Nb4SnC2As (P-6m2) was studied in r2SCAN, where its bulk elastic modulus equals 187 GPa.

Within r2SCAN, Hf4GeAs (P4/mcc, tetragonal) is found to have a total DOS at the Fermi energy calculated with SOC of 0.35 per eV per atom.